Calculated properties

compound & functional & remark & calculated E$_{g}$ (incl. band tails) [eV] \\
\hline
amorphous In-Si-Zn oxide (In:Si:Zn = 3:1:2) & HISS & a learned potential made the glass; not checked against measurements; larger cells give narrower gaps & 3.42 \\